First-principles data

- PtInTl in F-43m: r2SCAN ΔH<sub>f</sub> -0.32 eV per atom
- ZrHf<sub>2</sub>O<sub>6</sub> in C222: PBE (remark: doubtful: it includes the strain energy of another functional's geometry) ΔH<sub>f</sub> -3.31 eV per atom
- Hf<sub>3</sub>TiO<sub>8</sub> in P-43m: LDA ΔH<sub>f</sub> -3.76 eV per atom
- Al<sub>2</sub>SbAs in P-4m2: PBE ΔH<sub>f</sub> -0.29 eV per atom
- YScInN3 in I4mm: PBE ΔH<sub>f</sub> -1.06 eV per atom
- MgZn<sub>3</sub>S<sub>4</sub> in Pm: PBEsol ΔH<sub>f</sub> -0.95 eV per atom
- La<sub>4</sub>Ga<sub>2</sub>N<sub>5</sub> in C2/m: r²SCAN+D4 (remark: doubtful: it includes the strain energy of another functional's geometry) ΔH<sub>f</sub> -1.22 eV per atom
- Ti<sub>3</sub>P<sub>2</sub>S<sub>3</sub> in P-62m: PBEsol ΔH<sub>f</sub> -1.00 eV per atom
- Ba<sub>3</sub>TaHf<sub>2</sub>O<sub>9</sub> in P4/mmm: LDA (remark: doubtful: it includes the strain energy of another functional's geometry) ΔH<sub>f</sub> -3.69 eV per atom
- Mo2SSe3 in P-3m1: PBE+D3(BJ) ΔH<sub>f</sub> -0.76 eV per atom
- aluminum antimonide in F-43m: PBEsol ΔH<sub>f</sub> -0.12 eV per atom; vs experiment: formation enthalpy -50.2 kJ/mol, or -0.26 eV/atom
- Ba<sub>4</sub>Co<sub>2</sub>In<sub>2</sub>O<sub>9</sub> in Fmmm: PBE+U ΔH<sub>f</sub> -2.31 eV per atom
- NiSnN<sub>2</sub> in P3m1: PET-OMat-S (machine-learned potential) ΔH<sub>f</sub> 0.40 eV per atom
- Ni2ZnO4 in I41/a: PBEsol ΔH<sub>f</sub> -1.03 eV per atom
- Mo<sub>4</sub>S<sub>5</sub>Se<sub>3</sub> in Pm, Pm configuration, 25% heteroatomic pairs: rVV10 (remark: doubtful: it includes the strain energy of another functional's geometry) ΔH<sub>f</sub> -0.79 eV per atom
- CaCdPb in P-62m: WC (remark: doubtful: it includes the strain energy of another functional's geometry) ΔH<sub>f</sub> -0.45 eV per atom